DFT results

A neutral P antisite on the Ga site (site 1 of 3) in monoclinic In4Ga3P3As4 in No. 8 (42-atom host supercell, chemical potentials taken from the elemental phases) was studied in vdW-DF-C09 (remark: doubtful: it includes the strain energy of another functional's geometry), where its ΔEf equals 2.16 eV.
monoclinic Rb2Na3Br5 in No. 12 was studied in PET-OMat-S (machine-learned potential), where its G_VRH equals 7.53 GPa, its polycrystalline Young's modulus (Hill) equals 19.25 GPa, its polycrystalline Poisson's ratio ν (Hill average) equals 0.278, its polycrystalline longitudinal elastic wave velocity vl equals 2.807 km/s, its transverse wave speed cT in a polycrystalline solid equals 1.556 km/s and its Debye temperature ΘD from the average sound velocity equals 159.1 K.
Within HSE12s, a free-standing 2D crystal of monoclinic Hf3S4SeTe in No. 8 (1-layer-thick film) is found to have an ionisation energy of 5.56 eV.
Mo replacing Ta in M'-type yttrium orthotantalate (on 1 of 4 sublattice sites) was studied in DFT (PBEsol) (remark: doubtful: differences from other cells or methods may come from unequal k-meshes, smearings or other settings), where its maximum spin magnetic moment on a single atom equals 0.508 μB.